Simulation summary

| crystal | space group | case | method | remark | result |
|---|---|---|---|---|---|
| cubic rubidium lithium mercury fluoride (Rb₂LiHgF₆) | No. 225 | - | PBEsol | - | bulk modulus 43 GPa |
| SrRh2Ga2 | P4/nmm | - | MACE-MPA-0 (machine-learned potential) | without LO-TO splitting | highest zone-center phonon frequency 199 cm⁻¹ |
| cubic zinc telluride (ZnTe) | No. 216 | Be substitutional on Zn, substituted fraction x = 1/16 | HSE06 | - | lattice constant a 6.112 Å; mean distance from the doped site to its 4 nearest neighbours 2.481 Å; change in volume per atom -1.597 % |
| tetragonal scandium cobalt carbide (ScCoC₂) | No. 129 | (100)-oriented surface, film thickness 15.0 Å | r2SCAN | - | mean distance to the nearest neighbour 1.746 Å; distance between the film's outermost nuclei 13.41 Å; shortest distance between two atoms 1.335 Å |